DFT results

Within HSE06 with spin-orbit coupling, RuTeSe in Pca21, orthorhombic is found to have an overall single-axis fraction of the CBM spin texture (HSE06) of 84 %, a ΔE_valley (VBM, HSE06) of 0.000 meV and an offset of the smallest direct gap above the band gap from the HSE06 hybrid functional with spin-orbit interaction of 0.22 eV.
Within HSE06 with spin-orbit coupling, TaON (tantalum oxynitride) in Pca21, orthorhombic is found to have an overall single-axis fraction of the CBM spin texture (HSE06) of 92 %, a ΔE_valley (VBM, HSE06) of 0.000 meV and an offset of the smallest direct gap above the band gap from the HSE06 hybrid functional with spin-orbit interaction of 0.01 eV.